Calculated properties

gaseous Ti(SiH3)4, name: tetrakis(silyl)titanium by ωB97M-V//ωB97X-D3(BJ) (remark: not checked against measurements) → first vertical ionization energy 8.80 eV, electron affinity at the fixed neutral geometry 2.78 eV, adiabatic electron affinity (AEA) 3.17 eV, anion vertical detachment energy 3.44 eV
gaseous Ru(CO)(PH3), name: carbonyl(phosphine)ruthenium by ωB97M-V//ωB97X-D3(BJ) (remark: not checked against measurements; a ground state's spin is unsure) → first vertical ionization energy 6.96 eV, IE_ad 6.50 eV